First-principles data

Crystal  Space group  System  Theory  Density of states N(E) averaged over approximately E$_{F}$ ± 0.4 eV [states/eV per atom]
Ir$_{4}$Pd$_{4}$GeSi$_{7}$  Pm, monoclinic  [010], [001] shear strain component = +4.5%  SCAN  0.217